Computed values

CdZn2BiSb (P3m1), (1,1) superlattice
functional: HSE06
remark: doubtful: it includes the strain energy of another functional's geometry
ΔH_f: 0.02 eV/atom

Mn3Ni (P-6m2)
functional: MACE-MPA-0 (machine-learned potential)
ΔH_f: -0.02 eV/atom